According to r2SCAN, tetragonal Zr$_5$O$_4$ in I4/m, no. 87 has a specific surface energy of the easiest face in its most favourable termination of 1.07 J/m² and a work function ϕ of the energetically favoured termination of the easiest-to-form crystal face of 2.97 eV.
At the r2SCAN level, orthorhombic TaGaLaBaN$_3$ in Cmcm, no. 63 shows a specific surface energy of the easiest face in its most favourable termination of 0.46 J/m² and a work function ϕ of the energetically favoured termination of the easiest-to-form crystal face of 1.65 eV.
According to r2SCAN, monoclinic ThCr$_4$La$_{11}$N$_{20}$ in C2, no. 5 has a specific surface energy of the easiest face in its most favourable termination of 1.17 J/m².
At the r2SCAN level, Ho14Si3As13 in P-3m1 (element: Si) shows a specific surface energy of the easiest face in its most favourable termination of 0.68 J/m², a work function ϕ of the energetically favoured termination of the easiest-to-form crystal face of 4.85 eV and an exposed Si fraction on the most stable surface (top view) of 85 %.
According to r2SCAN, trigonal Al$_3$Hf$_{11}$B$_{16}$ in P$\bar{3}$m1, no. 164 has a specific surface energy of the easiest face in its most favourable termination of 1.57 J/m², a work function ϕ of the energetically favoured termination of the easiest-to-form crystal face of 4.12 eV and an exposed Al fraction on the most stable surface (top view) of 93 %.
According to r2SCAN, tetragonal Al$_4$Rh$_4$Ba in P4/mmm, no. 123 has a specific surface energy of the easiest face in its most favourable termination of 0.13 J/m² and a work function ϕ of the energetically favoured termination of the easiest-to-form crystal face of 2.39 eV.
According to r2SCAN, BaTa12S8 in C2 has a specific surface energy of the easiest face in its most favourable termination of 0.22 J/m² and a work function ϕ of the energetically favoured termination of the easiest-to-form crystal face of 4.88 eV.
According to r2SCAN+rVV10, monoclinic ordered Sr$_{0.5}$Ca$_{0.5}$NiBN in P2$_1$/m, no. 11 has a specific surface energy of the easiest face in its most favourable termination of 0.79 J/m² and a work function ϕ of the energetically favoured termination of the easiest-to-form crystal face of 1.72 eV.
According to r2SCAN, monoclinic HfLa$_2$N$_3$ in C2/m, no. 12 has a specific surface energy of the easiest face in its most favourable termination of 0.79 J/m² and a work function ϕ of the energetically favoured termination of the easiest-to-form crystal face of 1.60 eV.
According to r2SCAN, monoclinic ordered Hf$_{0.5}$Ti$_{2.5}$C$_2$ in C2/m, no. 12 has a specific surface energy of the easiest face in its most favourable termination of 1.77 J/m² and a work function ϕ of the energetically favoured termination of the easiest-to-form crystal face of 3.57 eV.
At the r2SCAN level, Mn3Al in Fm-3m (element: Al) shows a specific surface energy of the easiest face in its most favourable termination of 1.56 J/m² and a work function ϕ of the energetically favoured termination of the easiest-to-form crystal face of 4.48 eV.
According to r2SCAN+rVV10, monoclinic Sc$_4$K$_3$Te$_8$ in C2/m, no. 12 has a specific surface energy of the easiest face in its most favourable termination of 0.12 J/m².
At the r2SCAN level, PdSi9 in I-4m2 shows a specific surface energy of the easiest face in its most favourable termination of 1.44 J/m².
According to PBEsol, orthorhombic Rh$_4$CsGeSiAs in Pmmm, no. 47 has a specific surface energy of the easiest face in its most favourable termination of 0.02 J/m² and a work function ϕ of the energetically favoured termination of the easiest-to-form crystal face of 1.94 eV.
At the r2SCAN level, rhombohedral ThYLa$_2$N$_4$ in R$\bar{3}$m, no. 166 shows a specific surface energy of the easiest face in its most favourable termination of 0.87 J/m² and a work function ϕ of the energetically favoured termination of the easiest-to-form crystal face of 1.52 eV.
According to r2SCAN+rVV10, monoclinic Sc$_7$Lu$_2$Cs$_3$Te$_{12}$ in C2/m, no. 12 has a specific surface energy of the easiest face in its most favourable termination of 0.39 J/m².
According to r2SCAN, Ba3Ta4O12 in P4/mmm has a specific surface energy of the easiest face in its most favourable termination of 0.51 J/m² and a work function ϕ of the energetically favoured termination of the easiest-to-form crystal face of 1.36 eV.
According to r2SCAN, cubic GaLa$_3$N in Pm$\bar{3}$m, no. 221 has a specific surface energy of the easiest face in its most favourable termination of 0.71 J/m² and a work function ϕ of the energetically favoured termination of the easiest-to-form crystal face of 2.56 eV.
At the r2SCAN level, BaSc3Ru2Ge in I4/mmm shows a specific surface energy of the easiest face in its most favourable termination of 0.26 J/m² and a work function ϕ of the energetically favoured termination of the easiest-to-form crystal face of 1.98 eV.
At the r2SCAN level, tetragonal Pb$_4$InZr$_{27}$Ba$_4$ in P4/mmm, no. 123 shows a specific surface energy of the easiest face in its most favourable termination of 0.19 J/m² and a work function ϕ of the energetically favoured termination of the easiest-to-form crystal face of 1.95 eV.